GGA-PBEsol run on Ti5Mo3 in P4/mmm finished: density of states N(E) averaged over approximately E_F ± 0.2 eV = 1.595 states/eV per atom
GGA-PBEsol run on Sc2AsTe in P63/mmc, -3% biaxial strain parallel to (0001), zero out-of-plane strain finished: density of states N(E) averaged over approximately E_F ± 0.2 eV = 0.484 states/eV per atom, total energy per atom referenced to zero strain = 23.86 meV atom⁻¹, average in-plane stress (tensile positive) = -6.203 GPa